Ba2ZrTiO6 (Fm-3m, no. 225), wavelength: 589 by HSE06 → n(589 nm, HSE06) 2.16, double refraction at 589 nm calculated from HSE06 hybrid-functional bands 0.000
SrO2 (P-6m2), wavelength: 589 by HSE06 → n(589 nm, HSE06) 1.68, double refraction at 589 nm calculated from HSE06 hybrid-functional bands 0.176